First-principles data

1. MnCoB in Pnma, (013) slab: r2SCAN electron work function 4.6 eV
2. Mo₃Mn in P4/mmm, (210) slab: r2SCAN electron work function 4.0 eV
3. ScPtAl in I4mm, (110) slab: r2SCAN electron work function 3.9 eV
4. antifluorite diiridium phosphide, (100) slab: r2SCAN electron work function 5.1 eV
5. Nb₂Cr₂C₃ in R-3m, (01-18) slab: r2SCAN electron work function 3.9 eV
6. VMo in Fd-3m, (110) surface: r2SCAN electron work function 4.7 eV
7. CrRu₃Al₂ in P-3m1, (11-20) slab: r2SCAN electron work function 4.8 eV
8. MnFeCo in P-3m1, (01-11) slab: r2SCAN electron work function 3.8 eV
9. YCoC in P4₂/mmc, (103) slab: PBEsol electron work function 3.3 eV
10. B2 MnZn, (211) slab: r2SCAN electron work function 4.3 eV
11. Ce₆Fe₂Ga in C2/m, (20-1) slab: r2SCAN electron work function 2.7 eV
12. NbV₂S in Cmcm, (112) slab: r2SCAN electron work function 4.2 eV
13. HfCrP in Pnma, (210) surface: r2SCAN electron work function 4.1 eV
14. W₄Tc in I4/m, (312) slab: r2SCAN electron work function 4.4 eV
15. Fe9Si in R-3m, (11-20) surface: r2SCAN electron work function 4.8 eV
16. CaC2 in P42/mnm, (111) surface: r2SCAN electron work function 3.1 eV
17. Fe₄Be₃Si in I4/mcm, (102) slab: PBEsol electron work function 4.7 eV
18. Pd₈AuAl₂ in C2/m, (51-1) slab: r2SCAN electron work function 4.9 eV
19. orthorhombic Mn2B in Fddd, (010) surface: r2SCAN electron work function 3.9 eV
20. BaTi₂Sb₂ in I4/mmm, (103) slab: r2SCAN electron work function 3.4 eV
21. Sb₂As₂Se₃ in R-3m, (10-17) slab: r2SCAN+D4 electron work function 4.5 eV
22. Mn₄CuAl₄Ge in P4/m, (130) slab: r2SCAN electron work function 4.5 eV
23. HfCo₃ in R-3m, (11-26) slab: r2SCAN electron work function 4.3 eV
24. LuVRu₄Sn₂ in P4/mmm, (113) slab: r2SCAN electron work function 3.9 eV